## LaNa3Se3 in R-3
PBEsol results
cell volume per atom: 28.4 Å³/atom

## sodium orthoantimonate in P-43n
PBEsol results
theoretical energy band gap: 2.34 eV

## C9H10P2 in P21
r²SCAN+D3(BJ) results
remark: doubtful
directionally averaged hole effective mass (harmonic mean): 5.457 m_0

## Ti3Sn in Pm-3m, -2.4% biaxial strain in the (110) plane
rev-vdW-DF2 results
theoretical energy band gap: 0.00 eV

## MnPd2Ga in Fm-3m
r2SCAN results
heat of formation: -0.60 eV atom⁻¹
experimental value: formation enthalpy -218 kJ/mol (L21)

## TaGeAs in P4/nmm
r2SCAN results
heat of formation: -0.39 eV atom⁻¹

## SiSb4Te7 in P-3m1
LDA results
remark: doubtful: it includes the strain energy of another functional's geometry
heat of formation: -0.05 eV atom⁻¹

## C18H8N4O2 in C2/m, +1% uniaxial strain along [100]
r²SCAN+D3(BJ)-ATM results
remark: doubtful
conduction-band effective mass: 1.48 m_0

## NiPd5 in C2/m
r2SCAN results
remark: doubtful
D(E) averaged from about 0.2 eV below to about 0.2 eV above E_F: 1.260 states/eV per atom
spin polarisation in the vicinity of the Fermi level: -73.44 %

## Mn2SnGe in I4mm, +3% biaxial strain in the (001) plane, other dimensions held
r2SCAN results
D(E) averaged from about 0.2 eV below to about 0.2 eV above E_F: 0.788 states/eV per atom
avg. Fermi velocity v_F: 1.308 10⁵ m/s
ΔE vs. the undeformed cell: 26.93 meV atom⁻¹
mean in-plane stress (negative in compression): 8.827 GPa

## AgBGeSe4 in I-4
vdW-DF2 results
cell volume per atom: 26.2 Å³/atom

## BiSF in P63mc
HSE06+D3(BJ) results
theoretical energy band gap: 2.38 eV

## Li2CdSTe in P3m1
r2SCAN results
heat of formation: -1.03 eV atom⁻¹

## TiNbMoCu in Pmmm, +0.5% biaxial strain in the (001) plane
vdW-DF2 results
cell volume per atom: 16.8 Å³/atom

## Ba2Cu2AsSbF2 in P4mm, -1.2% biaxial strain in the (001) plane
PBEsol results
D(E) averaged from about 0.2 eV below to about 0.2 eV above E_F: 0.365 states/eV per atom
mean in-plane stress (negative in compression): -0.865 GPa

## C15 ScNi2, at 10 GPa
PBEsol results
remark: without LO-TO splitting
highest optical phonon frequency at Γ: 383 cm-1